DFT results

## bare Si(100) p(2×2) surface with tilted dimers, O atom (bonded to C and Si, and to Si of the surface) of intact adsorbed Si(OEt)4, coverage 0.85 × 10¹⁴ cm⁻²
PBEsol ΔSCF on r²SCAN+rVV10 geometries results
remark: its lab check passed, but had no case like this; at best metastable, as a reacted form is lower
O 1s core ionization energy (relative to the vacuum level of the surface with no adsorbate, calibrated using one experimental peak): 538.87 eV

## beta-Ga2O3 (space group C2/m), Hf on Ga's site, charge +1, on the Ga site with 6 O at 1.94 to 2.07 Å
r2SCAN results
average net Bader charge of 3 oxygen atoms at a distance of 2.0 Å from the defect centre: -1.30 e
average net Bader charge of 3 oxygen atoms at a distance of 2.1 Å from the defect centre: -1.33 e
average net Bader charge of 2 gallium atoms at a distance of 3.1 Å from the defect centre: 2.00 e
average net Bader charge of 2 gallium atoms at a distance of 3.2 Å from the defect centre: 2.00 e
q_Bader(O) for one atom 3.3 Å from the defect center: -1.30 e
average net Bader charge of 2 gallium atoms at a distance of 3.3 Å from the defect centre: 1.92 e

## Σ11 (332)[1-10] symmetric tilt grain boundary in rock-salt TiC
r2SCAN results
remark: not checked against measurements
separation work with plain, relaxed crystal surfaces as the final state: 7.82 J/m^2
Griffith work of fracture of the perfect crystal on the boundary planes: 10.24 J/m^2

## α-cristobalite SiO2(101) with 4.9 Cl per nm², surface O atom (bonded to 2 Si; 1.9 Å below the surface's top heavy atom; one of 4 alike)
r²SCAN ΔSCF on r²SCAN+rVV10 geometries results
remark: its lab check passed, but had no case like this
O 1s photoelectron peak position on a vacuum-referenced binding-energy scale calibrated with one experimental line: 538.50 eV
oxygen 1s core-electron binding energy shift (ΔCEBE) from the same level in the substrate: 0.04 eV
O 1s core-level shift excluding final-state screening, relative to the same line of the substrate: -0.07 eV
final-state component of the O 1s CLS (referenced to the substrate line): 0.11 eV

## amorphous oxide with a metal composition of In:Ga:Zn = 3:1:1, In atom (with a share of the trapped electrons; neighbours O at 2.17, 2.19, 2.22 and 2.28 Å; nearest metal In at 2.80 Å; 1.95 Å from the defect) at an O vacancy (charge 0; the missing O was bonded to 3 In; nearest metals In at 1.7 Å, In at 2.0 Å, In at 2.6 Å, Zn at 3.3 Å and In at 3.6 Å)
HSE06 ΔSCF on r²SCAN geometries results
remark: not checked against measurements; a learned potential made the glass
E_B(In 3d) − ⟨E_B(In 3d, defect-free film)⟩: -0.32 eV

## electron-induced loss of a singly charged chlorine cation from gas-phase SnCl3(OH) leaving neutral SnCl2(OH) and 2 free electrons
ωB97M-V//ωB97X-D3(BJ) results
remark: not checked against measurements
minimum energy thermochemically required for the reaction at 0 K: 16.59 eV

## aqueous-phase conversion of [CrF4(H2O)2]⁻ to [CrF4(OH)(H2O)]²⁻ with release of H⁺
r²SCAN-D4/SMD//B3LYP-D4 with 12 explicit outer waters results
remark: the same calculation in ωB97M-V/SMD missed its lab check; the method's mean absolute error on like measurements is 2.6 log units
−log K_a at 25 °C: 8.1

## CH2C(O)O adsorbed on Mo(111)
rev-vdW-DF2 results
remark: this method missed its lab check
energy of formation from CH4(g), H2O(g) and H2(g): 0.17 eV

## interstitial oxygen in amorphous InGaZnO4 quenched at 3 K/ps, Fermi energy at the conduction band edge, ½O2 reference, site relaxing to an O–O peroxide dimer in the 0 charge state, with Ga at 1.92 Å and In at 2.22 Å on one end, Ga at 1.94 Å and In at 2.14 Å on the other
r2SCAN results
remark: a learned potential made the glass; not checked against measurements, and a related check on crystals missed; a single hole may be bound too weakly; one site in one model
defect formation energy, q = -1: 0.37 eV

## yttrium-doped tetragonal Hf0.5Zr0.5O2 (space group P42/nmc) with Y on 18.8% of its cation sites and compensating vacancies on 4.69% of its O sites, zero external stress, random alloy modelled by one Hf13Zr13Y6O61 SQS
LDA results
remark: not checked against measurements; the tetragonal cell is distorted, and is tetragonal only on average; nearer to cubic than to tetragonal
average high-frequency dielectric constant ε_∞: 5.14

## reaction 3 Ir(acac)(CO)2(g) + 5/3 Si3H8(g) → Ir3Si5(s) + 3 CH3C(O)CHCCH2(g) + 3/2 CO2(g) + 9/2 CO(g) + 20/3 H2(g) + 3/2 H2O(g), acac: acetylacetonate
ωB97M(2) with measured sublimation enthalpies and rev-vdW-DF2's formation energy of the solid results
remark: the same calculation in ωB97M-V missed its lab check
heat of reaction at 298 K (ΔH): 2.07 eV

## amorphous In-Ga oxide (In:Ga = 2:1), In atom (bonded to 6 O at 2.11 to 2.34 Å), defect-free, quenched sample 1
HSE06 on r²SCAN geometries results
remark: such values missed their lab check, which had only other elements; a learned potential made the glass
nuclear quadrupole interaction constant C_Q(¹¹⁵In): -97 MHz

## the aqueous cleavage of the Sn-O bond of Sn(OH)3-OZn(OH)(H2O)2 (a cluster model of an oxide of In, Ga, Zn or Sn, such as IGZO or ITO) by HF2⁻, 3 further explicit waters, etchant at 1 mol/L, an alternative to the lowest path found, a path on which the metal first binds the new group
ωB97M-V/C-PCM//B3LYP-D4 results
remark: this method missed its lab check; the metal has fewer neighbors than in many solids, so may react far more easily than its film; the metal may hold too few waters; ωB97M-V's barriers on metals are below measured ones; forms with a further bridge, which can be much lower, were left out
Gibbs free energy barrier at 25 °C (largest rise from the reactants or any preceding minimum): 79.9 kJ mol⁻¹

## gaseous Hf(NMe2)2(OMe), name: bis(dimethylamido)(methoxo)hafnium
ωB97M-V without VV10//ωB97X-D3(BJ) results
electric dipole moment: 0.40 D

## HF2⁻-induced Al–O cleavage of the anionic aluminum silicate cluster model [Al(OH)3-OSi(OH)3]⁻ in water, 3 additional explicit water molecules, 1 M etchant, pathway in which the metal first binds the incoming group
PBE0-D3(BJ)/SMD//B3LYP-D4 results
remark: this method missed its lab check; continuum solvation is poor at so high a charge; includes the metal's uptake of water; the metal may hold too few waters; forms with a further bridge, which can be much lower, were left out
G_rel of the product complex (25 °C, reference: infinitely separated reactants): -5.7 kJ mol⁻¹

## hydroxylated monoclinic ZrO2(-111), with 4.5 bridging OH per nm², reaction [C6H5N]H* + HfCl4 → [C6H5N]HfCl3* + HCl at a full inhibitor layer of aniline (bound by aniline + OH* → C6H6N* + H2O; 2.3 per nm²), less one molecule per cell,, 1.33 nm² cell, gas at 10 Pa
transition-state theory on optB88-vdW//r²SCAN+rVV10 results
remark: not checked against measurements; a higher saddle may lie on the way; from a constrained structure, not a true saddle; with estimated vibrations
log10 of net reaction events per site per second at 150 °C, disregarding competing reactions: -5.0
log10 of net reaction events per site per second at 250 °C, disregarding competing reactions: -1.5
log10 of net reaction events per site per second at 350 °C, disregarding competing reactions: 0.8

## gaseous HfCl(OH)2, name: chlorodihydroxohafnium
binary-encounter-Bethe (BEB) theory on Hartree-Fock orbitals with an ωB97M-V threshold results
remark: not checked against measurements; Hartree-Fock's electronic state may differ from DFT's
total ionization cross section at an incident electron energy of 8 eV: 0.160 Å²
total ionization cross section at an incident electron energy of 10 eV: 0.515 Å²
total ionization cross section at an incident electron energy of 12 eV: 0.810 Å²
total ionization cross section at an incident electron energy of 15 eV: 1.96 Å²
total ionization cross section at an incident electron energy of 20 eV: 4.36 Å²
total ionization cross section at an incident electron energy of 30 eV: 7.57 Å²

## α-Al2O3, Mg at an interstitial site, direction-averaged, q = +2, n_def = 1e20 cm⁻³, carrier-phonon scattering not included
r²SCAN + T-matrix and Boltzmann transport results
remark: this method missed its lab check on dopants that give free carriers; the defect's scattering is probably a little low
suppression of the phonon thermal conductivity at 300 K: 18 %
thermal resistivity increment ΔW (300 K): 5.6 m K/kW

## bare cobalt(0001), H2 adsorbed on a full inhibitor layer of bis(dimethylamino)dimethylsilane (bound by SiMe2(NMe2)2 → SiC6H17N2* + ½ H2; 0.7 per nm²), surface cell area 1.47 nm², p = 10 Pa
transition-state theory on r²SCAN+rVV10 results
remark: this method missed its lab check on layers' densities and losses; includes a rearrangement of the surface
log10 θ_mol,eq (fractional, non-reactive) at 250 °C: -9.0

## amorphous Si3N4 with 4.3 NH2 and 4.3 NH per nm², reaction N-H* + Hf(MeCp)2Me(OMe) → N-Hf(MeCp)2(OMe)* + CH4 (Hf(MeCp)2Me(OMe) = methoxo(methyl)bis(methylcyclopentadienyl)hafnium) at a full inhibitor layer of acetic acid (bound by AcOH + NH2* → C2H3O2* + NH3; 4.3 per nm²), less one molecule per cell,, 1.16 nm² cell, gas at 10 Pa
transition-state theory on r²SCAN+rVV10 results
remark: not checked against measurements; a spectator ligand has slipped on or left its metal; its edge-sharing tetrahedra may be unusually reactive; one patch of a glass that a learned potential made; the slab has a lower form; with estimated vibrations
log10 of net reaction events per site per second at 150 °C, disregarding competing reactions: -17.1
log10 of net reaction events per site per second at 250 °C, disregarding competing reactions: -14.7
log10 of net reaction events per site per second at 350 °C, disregarding competing reactions: -13.1

## gaseous InClI2⁺, doublet, cation of: chlorodiiodoindium
ωB97X-D3(BJ) results
vibrational wavenumber in the harmonic approximation (mode 1 out of 6, lowest first): 57 cm-1
vibrational wavenumber in the harmonic approximation (mode 2 out of 6, lowest first): 73 cm-1
vibrational wavenumber in the harmonic approximation (mode 3 out of 6, lowest first): 94 cm-1
vibrational wavenumber in the harmonic approximation (mode 4 out of 6, lowest first): 167 cm-1
vibrational wavenumber in the harmonic approximation (mode 5 out of 6, lowest first): 218 cm-1
vibrational wavenumber in the harmonic approximation (mode 6 out of 6, lowest first): 450 cm-1

## aqueous H2O2 oxidation, with HF participating, of the Ge–Si bond in a cluster mimicking SiGe (GeH2(SiH3)-SiH3), extra explicit H2O: 3, etchant: 1 M and preassociated, oxidation: single-step
ωB97M-V/SMD//B3LYP-D4 results
remark: this method missed its lab check; ωB97M-V's barriers for Ge and SiGe are far above those from measured etch rates
Gibbs free energy barrier at 25 °C (largest rise from the reactants or any preceding minimum): 118.4 kJ mol⁻¹
log10 of the pseudo-first-order Eyring rate constant per bond in s⁻¹ at 25 °C and 1 mol/L preassociated etchant: -8.0

## gas-phase reaction HfCp2Cl2 + Si(OH)3(Si(OH)3) → Hf(Si(OH)3)Cp2Cl + SiCl(OH)3, second reactant: a molecular model of an oxygen vacancy, which is an Si-Si bond; surface modeled: silica
PBE0-D3(BJ)//ωB97X-D3(BJ) results
remark: not checked against measurements; another of the model's groups binds in the highest saddle, which may lie too low
ΔH‡(298 K) relative to separated reactants on the singlet surface: 110.3 kJ mol⁻¹

## vanadium–gallium neutral-atom pair in isolation, lowest state identified, spin-unrestricted SCF
scalar-relativistic Hartree-Fock results
remark: unlike r2SCAN's
number of spin-up minus spin-down electrons with the atoms 0.9 Å apart: 4
number of spin-up minus spin-down electrons with the atoms 1.4 Å apart: 6
number of spin-up minus spin-down electrons with the atoms 1.5 Å apart: 6